Calculated properties

formula & space group & system & theory & remark & result & measured \\
\hline
hafnium molybdenum oxide HfMoO₅ & Pm, #6 & uniaxially strained by +1.5% along [100] & DFT-PBE & - & volume 14.0 Å³ per atom & - \\
germanium (Ge) & P6₃/mmc, #194 & - & DFT-PBEsol & - & lowest optical phonon at the zone centre (negative if imaginary) -40.28 cm⁻¹ & - \\
niobium tungsten sulfide NbWS₄ & - & two-dimensional structure & DFT-PBE & - & work function 5.97 eV & - \\
cubic strontium titanate & Pm3̄m, #221 & - & AM05 & - & calculated band gap 1.81 eV & band gap 3.1 eV (perovskite, indirect) \\
PtNi3 & C2/m & no spin & DFT-r2SCAN & doubtful & density of states within about 0.4 eV of the Fermi level 1.909 states/eV per atom & - \\
MnFe₂Ni₅ intermetallic & C222, #21 & - & MEAM (force field) & without LO-TO splitting & highest zone-center phonon 290 cm⁻¹ & - \\
PtNi₃GeSi₃ & Pm, #6 & - & MACE-MPA-0 (machine-learned potential) & - & formation energy -0.49 eV per atom & - \\
InTe & - & sheet, on the lattice of InSe & DFT (LDA) & - & ionization energy 4.87 eV & - \\
antiperovskite Ca3SnO & Pm-3m & -1.5% biaxial strain in the (001) plane & optB86b-vdW & - & lowest optical phonon at the zone centre (negative if imaginary) 112.8 cm⁻¹ & - \\
HfTiN₂O & Cm, #8 & +1.12% [100]/[010] shear strain & DFT-PBEsol & - & mean distance to the nearest neighbour 2.021 Å; shortest distance from Ti to its first shell of neighbours 1.906 Å; longest distance from Ti to its first shell of neighbours 2.301 Å & - \\
ordered GeS₁.₅Se₀.₅ & - & two-dimensional structure & DFT (LDA) & doubtful & electron affinity 5.88 eV & - \\
rutile titanium dioxide & - & - & DFT-PBEsol & without LO-TO splitting & highest zone-center phonon 797 cm⁻¹ & highest zone-centre phonon 826 cm⁻¹ (rutile, single crystal, B2g mode) \\